Calculated properties

Compound & Symmetry & System & Functional & Remark & Result \\
\hline
CrTe & Fm-3m & Mn substituting for Cr, 1 in 16 & GGA-PBE & - & average DOS within approximately ±0.4 eV of the Fermi level 0.488 states/eV per atom; degree of spin polarisation around E_F 70.38 %; net magnetic moment of the simulation cell (spin only) 64.65 μ_B; max. atomic spin moment m_s 4.207 μ_B \\
ordered Zr0.5Ti0.5O2 (010) surface & #13 & slab thickness = 11.0 Å & GGA-PBEsol & - & ionization potential 5.82 eV \\
ordered In0.75Ga0.25Sb (010) surface & #8 & slab thickness = 9.3 Å & r²SCAN & - & conduction band minimum below the vacuum level 3.90 eV \\
NaAlSi & #129 & neutral Na vacancy (V(Na)), 24 atoms/cell & LDA & - & average DOS within approximately ±0.4 eV of the Fermi level 0.209 states/eV per atom \\
PdNiSi & #8 & As at the Si position (As(Si)) (next to 4 Ni and 5 Pd), substituted fraction x = 1/9 & GGA-PBEsol & - & unit-cell parameter a 6.347 Å; lattice parameter b 11.31 Å; length of lattice vector c 3.169 Å; mean dopant-site bond length (CN = 9) 2.446 Å; relative variation of the volume per atom 0.974 % \\
In5GaTe2Se4 & - & two-dimensional crystal & HSE06@PBE & doubtful & ionization potential 5.93 eV \\
HfMoN2 & #187 & neutral Hf vacancy (V(Hf)), 32 atoms/cell & GGA-PBEsol & - & average outward relaxation of the first-neighbor shell around the defect -0.026 Å; largest atomic shift in the host crystal 0.143 Å \\
TiNbGe2 (010) surface & #65 & slab thickness = 7.0 Å & GGA-PBEsol & - & E_surf 1.33 J m-2 \\
GaAl3B2As4P2 & #8 & - & PET-OMat-S (machine-learned potential) & - & incompressibility 86 GPa \\
InGaSe2 & P3m1 & sheet, 4 layers & r2SCAN+D3(BJ) & - & directional harmonic mean hole mass ⟨1/m_h*⟩⁻¹ 1.485 m_0 \\
FeAs2 (100) surface & #58 & slab thickness = 15.8 Å & GGA-PBE & doubtful & vacuum work function 4.69 eV \\
NbW2 (010) surface & #65 & slab thickness = 6.8 Å & GGA-PBE & - & E_surf 2.98 J m-2 \\
In3GaTeSe3 & #156 & - & SevenNet-l3i5+D3(BJ) (machine-learned potential) & - & c44 5.94 GPa; Poisson's ratio ν_H in the Hill approximation 0.320 \\
Ni2GeSi & Pmc21 & (010) surface, 5.6 Å film & GGA-PBE & doubtful: it includes the strain energy of another functional's geometry & E_surf 1.89 J m-2 \\
Cs2Al2As2O7 & #44 & - & r²SCAN & - & volume per atom 18.9 Å^3/atom \\
HfTa2C3 & #71 & neutral C vacancy (V(C)) (site 1 of 2), 30-atom host supercell, chemical potentials taken from the elemental phases & vdW-DF-C09 & doubtful: it includes the strain energy of another functional's geometry & defect formation energy 1.11 eV \\